Q: What does Boltzmann equation in r²SCAN+rVV10 give for PbBi2Te4 (R-3m)?
A: The proportion of κL due to wave-like phonon tunnelling at 300 K (Boltzmann equation, r2SCAN) is 11.00 %, the lattice thermal conductivity anisotropy ratio κ_max/κ_min at 300 K (BTE, r2SCAN) is 2.09, the lowest directional κL at 300 K (r2SCAN+vdW) is 0.74 W/(m K), the mode-averaged phonon linewidth normalized by frequency at 300 K in r2SCAN with van der Waals corrections is 2.5 % and the BTE-calculated mean phonon thermal conductivity κph at 300 K using the r²SCAN functional is 1.27 W/(m K).